Computed values

DFT (PBEsol) run on Mo (Im-3m), adsorbed atomic S on the (110) surface, unreconstructed, with the step along [1-11], on the vicinal (5 4 -1) surface with terraces 11.5 Å wide, one S per 8.1 Å of step, with S at the step, bonded to 2 Mo of the step's edge (remark: not checked against measurements; on a coarse k-mesh; may be a saddle) finished: site energy referenced to the most favourable position at the step = 0.37 eV